DFT results

DFT-r2SCAN run on ScPd2Zn2 (C2/m) finished: absorption cross section per particle volume (C_abs/V) for a small sphere immersed in water, 400 to 700 nm = 21 μm²/μm³, absorption cross section per particle volume (C_abs/V) for a small sphere immersed in water, 700 to 1350 nm = 5.0 μm²/μm³
DFT-r2SCAN run on La₂YMg₃ (No. 123) finished: absorption cross section per particle volume (C_abs/V) for a small sphere immersed in water, 400 to 700 nm = 20 μm²/μm³, absorption cross section per particle volume (C_abs/V) for a small sphere immersed in water, 700 to 1350 nm = 4.7 μm²/μm³
DFT-r2SCAN run on ZrNi5Zn7 (Imm2) finished: absorption cross section per particle volume (C_abs/V) for a small sphere immersed in water, 400 to 700 nm = 17 μm²/μm³, absorption cross section per particle volume (C_abs/V) for a small sphere immersed in water, 700 to 1350 nm = 4.2 μm²/μm³
DFT-r2SCAN run on Ba₃Pd₃Au₂ (No. 63) finished: absorption cross section per particle volume (C_abs/V) for a small sphere immersed in water, 400 to 700 nm = 20 μm²/μm³, absorption cross section per particle volume (C_abs/V) for a small sphere immersed in water, 700 to 1350 nm = 8.3 μm²/μm³
DFT-r2SCAN run on Zr₂MoPd (No. 123) finished: absorption cross section per particle volume (C_abs/V) for a small sphere immersed in water, 400 to 700 nm = 12 μm²/μm³, absorption cross section per particle volume (C_abs/V) for a small sphere immersed in water, 700 to 1350 nm = 4.7 μm²/μm³
DFT-r2SCAN run on K3ScZr2S6 (C2/m) finished: absorption cross section per particle volume (C_abs/V) for a small sphere immersed in water, 400 to 700 nm = 3.2 μm²/μm³, absorption cross section per particle volume (C_abs/V) for a small sphere immersed in water, 700 to 1350 nm = 17 μm²/μm³
DFT-r2SCAN run on Y6NSe3S2 (C2/m) finished: absorption cross section per particle volume (C_abs/V) for a small sphere immersed in water, 400 to 700 nm = 35 μm²/μm³, absorption cross section per particle volume (C_abs/V) for a small sphere immersed in water, 700 to 1350 nm = 6.4 μm²/μm³
DFT-r2SCAN run on Zr₅Ga₂Sb (No. 140) finished: absorption cross section per particle volume (C_abs/V) for a small sphere immersed in water, 400 to 700 nm = 16 μm²/μm³, absorption cross section per particle volume (C_abs/V) for a small sphere immersed in water, 700 to 1350 nm = 7.2 μm²/μm³